amorphous In-Ga-Zn oxide (In:Ga:Zn = 10:1:1), In atom (neighbours O at 2.19, 2.23, 2.23, 2.29 and 2.42 Å; H at 1.78 Å; nearest metal Zn at 2.94 Å; 1.78 Å from the defect) at an O vacancy holding one H (charge -1; as H on metal; the missing O was bonded to 4 In; nearest metals In at 1.7 Å, In at 1.9 Å, In at 2.6 Å, In at 2.6 Å and In at 4.0 Å) by HSE06 ΔSCF on r2SCAN geometries (remark: not checked against measurements; a learned potential made the glass; it may ionize in a larger cell; metals trap two of the electrons, and in HSE06 such forms are almost never as stable as charge +1; without the cell's charged background, about 0.2 eV higher per unit of positive charge) → core-electron binding energy shift ΔCEBE of In 3d from the In mean in the defect-free film -0.03 eV
bare CaO(100), reaction CaCl2(py)* + pyridine(g) → CaCl2(py)2* (py = pyridine) at a top Ca atom (originally bonded to 5 O), 1.37 nm² cell by r2SCAN+rVV10 (remark: not checked against measurements; a state may be metastable; crowded by its periodic images) → ΔE of ligand uptake -0.08 eV
CC(O)CO* fragmentation step giving CCO* + CO* on an Ir(100) slab by r2SCAN+rVV10//rev-vdW-DF2 (remark: not checked against measurements) → reaction energy E$_{rxn}$, non-interacting separate adsorbates -1.73 eV
Al on Si's site with added H near the interface of nitrided SiO2 on the polar faces of 4H-SiC, depth 0.5 Å into 4H-SiC measured from interface 1, the (0001) Si face of 4H-SiC facing nitrided SiO$_{2}$ by HSE06 (remark: one site in one model; its depth differs with its charge; this method missed its lab check) → thermodynamic charge-state transition energy (0/-2) measured from the valence band top of 4H-SiC 2.29 eV
Cu3Sn [Pmmn], D0a structure, axes b < c < a, in tension along [001], other stresses relaxed by r²SCAN → interatomic distance for the most elongated Cu–Cu neighbor pair under 0% tensile strain 2.954 Å, interatomic distance for the most elongated Cu–Cu neighbor pair under 1% tensile strain 2.996 Å, interatomic distance for the most elongated Cu–Cu neighbor pair under 2.5% tensile strain 3.055 Å, interatomic distance for the most elongated Cu–Cu neighbor pair under 5% tensile strain 3.154 Å, interatomic distance for the most elongated Cu–Cu neighbor pair under 7.5% tensile strain 3.251 Å, interatomic distance for the most elongated Cu–Cu neighbor pair under 10% tensile strain 3.349 Å
Si4O5N2 on Si(001), interstitial H (charge +1; 0.1 Å into the Si from the interface; nearest its centre are H at 0.0 Å, Si at 1.5 Å and O at 2.3 Å) in a stack by PBEsol on HSE06 geometries (remark: atoms' shifts narrowly missed their lab check; one small model of the interface; includes a wider rearrangement of the stack; atoms move off their sites) → defect-induced O 1s core-level binding-energy shift without final-state effects, for an individual atom 3.3 Å from the defect centre 0.37 eV, defect-induced O 1s core-level binding-energy shift without final-state effects, for an individual atom 3.4 Å from the defect centre 0.20 eV, defect-induced N 1s core-level binding-energy shift without final-state effects, for an individual atom 3.7 Å from the defect centre 0.24 eV, defect-induced Si 2p core-level binding-energy shift without final-state effects, for an individual atom 3.8 Å from the defect centre 0.38 eV
bare α-Al2O3(0001), reaction Zr(NMe2)4 → Zr(NMe2)3* + NMe2* (dissociative adsorption), calculated in a cell of 1.37 square nanometers by HSE06-D3(BJ)//r2SCAN+rVV10 → calculated pre-reaction bandgap of the thin slab with surface states included 6.16 eV, highest occupied orbital energy E$_{HOMO}$ of the unreacted slab (vacuum level at zero) -7.43 eV, slab LUMO energy relative to vacuum before the reaction step -1.27 eV
2H-MoS$_{2}$ [P6$_{3}$/mmc], titanium–vacancy defect pair ($\mathrm{Ti_{Mo}}$–$\mathrm{V_{S}}$), 2H stacking, cell parameters taken from experiment, defect charge -2 by r²SCAN (remark: such values missed their lab check, which had only other elements) → sulfur 2p initial-state core-level shift (CLS) in binding energy with respect to the pristine crystal, for the one atom with the lower value among 2 inequivalent types 2.5 Å from the center of the defect -1.41 eV, initial-state S 2p core-level binding energy shift relative to the pristine crystal, averaged over 2 atoms at 2.5 Å from the defect center (higher value of 2 inequivalent site types at that distance) -1.27 eV, Mo 3d binding-energy shift from the defect-free crystal in the initial-state approximation (average of 2 atoms 2.5 Å from the defect center) -1.13 eV, S 2p binding-energy shift from the defect-free crystal in the initial-state approximation (average of 2 atoms 3.3 Å from the defect center) -0.79 eV, S 2p binding-energy shift from the defect-free crystal in the initial-state approximation (average of 2 atoms 3.4 Å from the defect center) -1.27 eV, Mo 3d binding-energy shift from the defect-free crystal in the initial-state approximation (average of 2 atoms 3.4 Å from the defect center) -0.90 eV